h-BN (P63/mmc), O on N's site next to a vacancy of B, at the measured lattice, charge -1, C2v symmetry
functional: RPBE
mean distance from O to 2 B neighbours (for the defect's O): 1.375 Å

amorphous multicomponent oxide with In, Ga and Zn cations in a mole ratio of 2:1:3, In atom (bonded to 5 O; to 6 O without the defect; 2.60 Å from the defect) at an O vacancy holding one H (charge -1; as H on metal; the missing O was bonded to 3 In; nearest metals In at 2.1 Å, In at 2.6 Å, In at 2.6 Å, Ga at 2.6 Å and Ga at 3.1 Å)
functional: LAK on r2SCAN geometries
remark: such values missed their lab check, which had only other elements; a learned potential made the glass; the structure isn't a minimum in HSE06; it may ionize in a larger cell; metals trap two of the electrons, and in HSE06 such forms are almost never as stable as charge +1
quadrupole coupling C_Q of ¹¹⁵In: 279 MHz

zinc blende gallium(III) phosphide (F-43m), hydrogen-vacancy pair (H_i–V_Ga), charge -2, C3v symmetry, local vibrational mode: the 2nd highest of 3, a bend or wag of H across its bond to P, 2-fold degenerate
functional: r2SCAN meta-GGA
isotope shift of the harmonic wavenumber (D in place of the defect's H): -144.5 cm-1
harmonic H/D wavenumber ratio (D in place of the defect's H): 1.318

clean β2(2×4) reconstruction of InAs(001), reaction PH3(g) → PH2* + H* (dissociative adsorption; PH2 goes to the In atom and H to the As atom) at a threefold atom at the trench's edge and the dimer atom that it bears (bare In and bare As), 2.96 nm² cell
functional: transition-state theory on rev-vdW-DF2//r2SCAN+rVV10
remark: r2SCAN+rVV10 missed its lab check on barriers
log10 of the rate of crossing the barrier in s⁻¹ (from the gas at 1 Torr, per free site, 400 °C): -2.2
log10 of the rate of crossing the barrier in s⁻¹ (from the gas at 1 Torr, per free site, 550 °C): -1.3
log10 of the rate of crossing the barrier in s⁻¹ (from the gas at 1 Torr, per free site, 700 °C): -0.6
log10 of the rate constant of crossing the barrier in s⁻¹ (from the adsorbed state, 400 °C): 4.0
log10 of the rate constant of crossing the barrier in s⁻¹ (from the adsorbed state, 550 °C): 5.4
log10 of the rate constant of crossing the barrier in s⁻¹ (from the adsorbed state, 700 °C): 6.5

amorphous multicomponent oxide with In, Ga and Zn cations in a mole ratio of 10:1:1, O atom (bonded to 2 In and 1 Ga; 2.75 Å from the defect) at interstitial H (charge +1; as a hydroxyl; nearest metals Zn at 2.5 Å, In at 2.7 Å, In at 2.8 Å, In at 2.8 Å and In at 3.4 Å)
functional: r2SCAN meta-GGA
remark: not checked against measurements; a learned potential made the glass; without the cell's charged background, about 0.2 eV higher per unit of positive charge; with the core hole its sign may differ
initial-state O 1s binding-energy shift (relative to its element's mean in the defect-free film): 0.06 eV
initial-state O 1s binding-energy shift (relative to the same atom without the defect): 0.08 eV

free-standing slab model of the anatase (I41/amd) TiO2 (101) surface containing 6 cation layers, 2×1 cell, bare, doped with 2 Lu for Ti and 1 O vacancy per 39 Å² cell, dopants in the outermost cation layer
functional: r2SCAN+rVV10
remark: not checked against measurements
solution energy (taking up bixbyite Lu2O3 and giving off rutile TiO2): 0.863 eV per Lu
change on doping in the vacuum-level step (face near the dopants minus far face): -1.04 eV

amorphous multicomponent oxide with In, Ga and Zn cations in a mole ratio of 5:1:6, O atom (bonded to 3 In; 3.60 Å from the defect) at an O vacancy (charge 0; the missing O was bonded to 2 In and 2 Zn; nearest metals In at 1.8 Å, In at 1.9 Å, Zn at 2.0 Å, Zn at 2.6 Å and Ga at 3.7 Å)
functional: r2SCAN meta-GGA
remark: such values missed their lab check; a learned potential made the glass
quadrupole coupling C_Q of ¹⁷O: 4.35 MHz
field-gradient asymmetry η: 0.27

N replacing O near the interface of an amorphous Al2O3 layer on amorphous InGaZn4O7, 6.4 Å into the amorphous InGaZn4O7 from interface 1, at a site bonded to 1 Ga + 1 In + 2 Zn, Fermi level at the VBM of amorphous InGaZn4O7, against N2 molecules and O2 molecules
functional: HSE06 hybrid DFT
remark: one site in one model; includes a wider rearrangement of the stack; not converged with the cell's size; not checked against measurements
formation energy (charge +4): -1.26 eV
formation energy (charge +3): -0.07 eV